{"formula": "bare monoclinic HfO2(001)", "case": "surface Hf atom (bonded to 6 O; 0.9 Å below the adsorbate-free surface's top heavy atom) beside reacted BF3 (split into BF2 (on Hf and O) and F (on Hf)), coverage 0.95 per nm²", "xc": "HSE06 ΔSCF on r²SCAN+rVV10 geometries", "remark": "its lab check passed, but had no case like this; the surface is metastable, as it has a lower form; its calibration, in a metal, may not carry over; other products may be lower; less sure for a transition metal in a compound", "Hf 4f7/2 core-level binding energy (CLBE, from the surface's pre-adsorption vacuum level, aligned to one measured peak) [eV]": 22.26}